Q: What does rev-vdW-DF2 give for adsorbed CH3N(CH3)CH2CNCH3 on Si-terminated CoSi2(111)?
A: The net QTAIM charge on the adsorbate is -1.34 e, the ΔΦ upon adsorption (1 adsorbate per 1.12 nm²) is -1.44 eV and the maximum harmonic vibrational wavenumber of the adsorbate is 3057 1/cm.

Q: What does PBE0-D3(BJ)//ωB97X-D3(BJ) give for the gas-phase dissociative ionization e⁻ + WO2(OH)(OtBu) → WO(OH)(OtBu) + O⁺ + 2 e⁻ (remark: not checked against measurements)?
A: The thermodynamic threshold (T = 0 K) is 20.80 eV.